First-principles data

Q: What does r2SCAN + T-matrix and Boltzmann transport give for the Ag_C defect in 3C-carborundum (charge state +3, free-carrier scattering neglected, defect concentration 1 × 10²⁰ cm⁻³) (remark: this method missed its lab check on dopants that give free carriers)?
A: The mean phonon-defect scattering rate at 2 THz (mass perturbation only) is 0.97 ns⁻¹, the mean phonon-defect scattering rate at 3 THz (mass perturbation only) is 7.6 ns⁻¹, the mean phonon-defect scattering rate at 4 THz (mass perturbation only) is 51 ns⁻¹, the mean phonon-defect scattering rate at 6 THz (mass perturbation only) is 350 ns⁻¹, the mean phonon-defect scattering rate at 8 THz (mass perturbation only) is 88 ns⁻¹ and the mean phonon-defect scattering rate at 12 THz (mass perturbation only) is 71 ns⁻¹.

Q: What does HSE06 (partly with r2SCAN force constants) + T-matrix and Boltzmann transport give for the P_Zn defect in IGZO (No. 160) (ordered model, q = +3, n_def = 1×10²⁰ cm⁻³, without phonon-carrier scattering) (remark: the same calculation in r2SCAN missed its lab check on dopants that give free carriers; the real, disordered material conducts heat much less well)?
A: The mean phonon-defect scattering rate at 0.5 THz (mass perturbation only) is 0.0013 ns⁻¹, the mean phonon-defect scattering rate at 1 THz (mass perturbation only) is 0.021 ns⁻¹, the mean phonon-defect scattering rate at 1.5 THz (mass perturbation only) is 0.11 ns⁻¹, the mean phonon-defect scattering rate at 2 THz (mass perturbation only) is 0.39 ns⁻¹, the mean phonon-defect scattering rate at 3 THz (mass perturbation only) is 4.5 ns⁻¹ and the mean phonon-defect scattering rate at 4 THz (mass perturbation only) is 15 ns⁻¹.

Task: estimate the r2SCAN + T-matrix and Boltzmann transport result for Gd on C's site in C (Fd-3m) (charge -1, no free-carrier scattering, 1e20 defects/cm³) (remark: this method missed its lab check on dopants that give free carriers).
Answer: mean phonon-defect scattering rate at 4 THz (mass perturbation only) 15 ns⁻¹, mean phonon-defect scattering rate at 6 THz (mass perturbation only) 690 ns⁻¹, mean phonon-defect scattering rate at 8 THz (mass perturbation only) 390 ns⁻¹, mean phonon-defect scattering rate at 12 THz (mass perturbation only) 83 ns⁻¹, mean phonon-defect scattering rate at 16 THz (mass perturbation only) 56 ns⁻¹ and mean phonon-defect scattering rate at 24 THz (mass perturbation only) 76 ns⁻¹

Q: What does r2SCAN + T-matrix and Boltzmann transport give for the Ti_Ga defect in monoclinic gallium sesquioxide (octahedral Ga position, defect charge +1, N_defect = 1 x 10^20 cm^-3, carrier scattering of phonons omitted) (remark: this method missed its lab check on dopants that give free carriers; the change in the bonds probably reaches beyond the atoms calculated)?
A: The mean phonon-defect scattering rate at 1.5 THz (mass perturbation only) is 0.040 ns⁻¹, the mean phonon-defect scattering rate at 2 THz (mass perturbation only) is 0.15 ns⁻¹, the mean phonon-defect scattering rate at 3 THz (mass perturbation only) is 0.68 ns⁻¹, the mean phonon-defect scattering rate at 4 THz (mass perturbation only) is 4.9 ns⁻¹ and the mean phonon-defect scattering rate at 6 THz (mass perturbation only) is 12 ns⁻¹.

Q: What does PBEsol (partly with r2SCAN force constants) + T-matrix and Boltzmann transport give for Pt on Mg's site in MgO (Fm-3m) (charge +2, no free-carrier scattering, 1e20 defects/cm³) (remark: the same calculation in r2SCAN missed its lab check on dopants that give free carriers)?
A: The mean phonon-defect scattering rate at 2 THz (mass perturbation only) is 14 ns⁻¹, the mean phonon-defect scattering rate at 3 THz (mass perturbation only) is 600 ns⁻¹, the mean phonon-defect scattering rate at 4 THz (mass perturbation only) is 150 ns⁻¹, the mean phonon-defect scattering rate at 6 THz (mass perturbation only) is 44 ns⁻¹, the mean phonon-defect scattering rate at 8 THz (mass perturbation only) is 25 ns⁻¹ and the mean phonon-defect scattering rate at 12 THz (mass perturbation only) is 20 ns⁻¹.

Task: estimate the PBEsol (partly with r2SCAN force constants) + T-matrix and Boltzmann transport result for the H_O defect in corundum (aluminum(III) oxide) (q = -1, H relaxed into a vacancy–H_i-like complex, phonon–electron scattering omitted, n_def = 1 × 10^20 cm^-3) (remark: the same calculation in r2SCAN missed its lab check on dopants that give free carriers).
Answer: mean phonon-defect scattering rate at 2 THz (mass perturbation only) 0.023 ns⁻¹, mean phonon-defect scattering rate at 3 THz (mass perturbation only) 0.11 ns⁻¹, mean phonon-defect scattering rate at 4 THz (mass perturbation only) 0.32 ns⁻¹, mean phonon-defect scattering rate at 6 THz (mass perturbation only) 1.4 ns⁻¹, mean phonon-defect scattering rate at 8 THz (mass perturbation only) 2.6 ns⁻¹ and mean phonon-defect scattering rate at 12 THz (mass perturbation only) 14 ns⁻¹